Simulation summary

Calculations on Gd2W4O15 [P-1] with r²SCAN+U+rVV10 yield a shear modulus of 33 GPa and a Young's modulus of 86 GPa.